Simulation summary

| Formula | Symmetry | System | Theory | Result | observed |
|---|---|---|---|---|---|
| Fe1 Ni7 | Cmmm | +1.2% uniaxial strain parallel to [001] | PBEsol | unit cell dimension a 4.916 Å; unit-cell parameter b 6.886 Å; cell parameter along the c axis 4.974 Å; density 9.204 g/cm3; mean nearest-neighbor separation 2.453 Å; shortest bond length from Fe to its first coordination sphere 2.455 Å | - |
| Al1 As1 Ga1 P1 | P3m1 | under biaxial strain of +0.5% in the (0001) plane | PBEsol | unit cell dimension a 3.945 Å; cell parameter along the c axis 12.87 Å; density 3.879 g/cm3; mean nearest-neighbor separation 2.399 Å; shortest bond length from Ga to its first coordination sphere 2.369 Å; longest Ga–X distance (X = first-shell neighbor) 2.453 Å | - |
| Li2CuFeO3 | P42/mnm | - | PBE+U | unit cell dimension a 9.044 Å; cell parameter along the c axis 3.669 Å | - |
| gallium oxide | R-3 | -2.4% uniaxial strain parallel to [0001] | PBEsol | unit cell dimension a 5.056 Å; cell parameter along the c axis 13.57 Å; density 6.217 g/cm3; mean nearest-neighbor separation 1.911 Å; shortest bond length from O to its first coordination sphere 1.893 Å; longest O–X distance (X = first-shell neighbor) 2.172 Å | unstrained Ga2O3 (corundum, R-3c): density = 6.44 g/cm³ (calculated from unit cell) |
| Al1 B5 P6 | Amm2 | - | PBE+D3(BJ) | unit cell dimension a 6.824 Å; unit-cell parameter b 3.283 Å; cell parameter along the c axis 17.51 Å; density 2.259 g/cm3; mean nearest-neighbor separation 1.884 Å | - |
| ordered Ge0.1Si0.9 | R3m | -0.8% uniaxial strain parallel to [0001] | PBEsol | unit cell dimension a 3.865 Å; cell parameter along the c axis 46.85 Å; density 2.675 g/cm3; mean nearest-neighbor separation 2.347 Å; shortest bond length from Ge to its first coordination sphere 2.374 Å; longest Ge–X distance (X = first-shell neighbor) 2.389 Å | - |
| La1 Mg6 Pt1 | Amm2 | P = 1.5 GPa | PBE | unit cell dimension a 4.613 Å; unit-cell parameter b 6.075 Å; cell parameter along the c axis 13.11 Å; density 4.338 g/cm3; mean nearest-neighbor separation 2.922 Å; mean Pt-site bond distance (CN = 10) 2.963 Å | - |
| ordered CoGe1.75Si0.25 | C2 | +0.75% uniaxial strain parallel to [100] | PBE | unit cell dimension a 10.92 Å; unit-cell parameter b 5.629 Å; cell parameter along the c axis 5.629 Å; density 7.412 g/cm3; mean nearest-neighbor separation 2.444 Å; shortest bond length from Si to its first coordination sphere 2.422 Å | - |